Computed values

amorphous indium gallium zinc oxide with an atomic ratio of In:Ga:Zn = 1:4:1, O atom (bonded to 1 In and 2 Ga at 1.86 to 2.18 Å), sample 3, generated by quenching, no defect introduced
functional: LAK on r2SCAN geometries
remark: such values missed their lab check; a learned potential made the glass
quadrupole coupling C_Q of ¹⁷O: 4.20 MHz

amorphous indium gallium zinc oxide with an atomic ratio of In:Ga:Zn = 3:2:1, O atom (bonded to 2 In and 2 Ga; 3.27 Å from the defect) at an O vacancy holding one H (charge +1; as H on metal; the missing O was bonded to 1 In, 1 Ga and 1 Zn; nearest metals Ga at 1.7 Å, In at 2.0 Å, Zn at 3.2 Å, Ga at 3.2 Å and In at 3.7 Å)
functional: HSE06 on r2SCAN geometries
remark: such values missed their lab check; a learned potential made the glass; includes a lasting rearrangement of the glass; the sign means little, as η is near 1
quadrupole coupling C_Q of ¹⁷O: 3.65 MHz

a-In-Zn-O (cation ratio In:Zn = 5:1), O atom (neighbours In at 2.12 Å (which has 6 O), In at 2.19 Å (5 O), In at 2.23 Å (6 O), In at 2.23 Å (5 O); 2.9 Å from the defect) at an O vacancy holding one H (charge +1; as H on metal; the missing O was bonded to 3 In; nearest metals In at 2.0 Å, In at 2.0 Å, In at 2.2 Å, Zn at 3.3 Å and In at 3.6 Å)
functional: HSE06 on r2SCAN geometries
remark: such values missed their lab check; a learned potential made the glass
quadrupole coupling C_Q of ¹⁷O: -2.64 MHz
field-gradient asymmetry η: 0.52

amorphous In-Zn oxide (In:Zn = 1:2), O atom (bonded to 1 In and 3 Zn; 3.26 Å from the defect) at an O vacancy (charge 0; the missing O was bonded to 4 Zn; nearest metals Zn at 1.4 Å, Zn at 1.6 Å, Zn at 1.7 Å, Zn at 2.3 Å and Zn at 3.1 Å)
functional: HSE06 on r2SCAN geometries
remark: such values missed their lab check; a learned potential made the glass
quadrupole coupling C_Q of ¹⁷O: 3.28 MHz

a-Ga-Zn-O (cation ratio Ga:Zn = 5:1), O atom (bonded to 3 Ga at 1.86 to 1.92 Å) (the lower in coupling of 2 such), sample 3, generated by quenching, no defect introduced
functional: r2SCAN with semicore states
remark: such values missed their lab check; a learned potential made the glass
quadrupole coupling C_Q of ¹⁷O: 4.16 MHz

a-In-Zn-O (cation ratio In:Zn = 1:5), O atom (neighbours Zn at 1.90 Å (which has 3 O), Zn at 1.94 Å (4 O), Zn at 1.98 Å (4 O), Zn at 2.03 Å (4 O); 3.02 Å from the defect) at an O vacancy (charge 0; the missing O was bonded to 1 In and 3 Zn; nearest metals In at 2.1 Å, Zn at 2.2 Å, Zn at 2.5 Å, Zn at 2.7 Å and Zn at 3.1 Å)
functional: r2SCAN
remark: such values missed their lab check; a learned potential made the glass; it may ionize in a larger cell
quadrupole coupling C_Q of ¹⁷O: 3.33 MHz
field-gradient asymmetry η: 0.51

amorphous indium gallium zinc oxide with an atomic ratio of In:Ga:Zn = 1:3:2, O atom (bonded to 3 Ga; 3.17 Å from the defect) at an O vacancy holding one H (charge -1; as H on metal; the missing O was bonded to 2 Ga and 1 Zn; nearest metals Ga at 1.5 Å, Ga at 1.7 Å, Zn at 2.3 Å, Ga at 3.2 Å and Ga at 3.3 Å)
functional: LAK on r2SCAN geometries
remark: such values missed their lab check; a learned potential made the glass; metals trap two of the electrons, and in HSE06 such forms are almost never as stable as charge +1
quadrupole coupling C_Q of ¹⁷O: 4.32 MHz

amorphous Ga-Zn oxide (Ga:Zn = 2:1), O atom (bonded to 2 Ga and 1 Zn; 2.99 Å from the defect) at interstitial H (charge -1; as H on metal; nearest metals Ga at 1.5 Å, Zn at 2.4 Å, Ga at 2.5 Å, Ga at 2.9 Å and Ga at 3.3 Å)
functional: HSE06 on r2SCAN geometries
remark: such values missed their lab check; a learned potential made the glass; usually not the lowest form at this charge
quadrupole coupling C_Q of ¹⁷O: 5.38 MHz

amorphous In-Ga oxide (In:Ga = 2:1), O atom (bonded to 4 In; 2.96 Å from the defect) at an O vacancy holding two H (charge +2; as one H on metal and a hydroxyl; the missing O was bonded to 1 In and 2 Ga; nearest metals Ga at 2.0 Å, Ga at 2.1 Å, In at 2.4 Å, In at 3.0 Å and Ga at 3.7 Å)
functional: r2SCAN
remark: such values missed their lab check; a learned potential made the glass
quadrupole coupling C_Q of ¹⁷O: 2.04 MHz
field-gradient asymmetry η: 0.40

non-crystalline Ga2O3, O atom (bonded to 3 Ga; 3.10 Å from the defect) at interstitial H (charge -1; as H on metal; nearest metals Ga at 1.5 Å, Ga at 2.4 Å, Ga at 3.1 Å, Ga at 3.2 Å and Ga at 3.3 Å)
functional: HSE06 on r2SCAN geometries
remark: such values missed their lab check; a learned potential made the glass; usually not the lowest form at this charge
quadrupole coupling C_Q of ¹⁷O: 5.80 MHz

amorphous indium gallium zinc oxide with an atomic ratio of In:Ga:Zn = 2:3:1, O atom (bonded to 1 In, 1 Ga and 1 Zn at 1.85 to 2.11 Å), sample 7, generated by quenching, no defect introduced
functional: r2SCAN with semicore states
remark: such values missed their lab check; a learned potential made the glass
quadrupole coupling C_Q of ¹⁷O: 3.91 MHz

a-In-Ga-O (cation ratio In:Ga = 1:2), O atom (bonded to 2 In and 1 Ga at 1.81 to 2.15 Å), sample 6, generated by quenching, no defect introduced
functional: LAK on r2SCAN geometries
remark: such values missed their lab check; a learned potential made the glass
quadrupole coupling C_Q of ¹⁷O: -3.81 MHz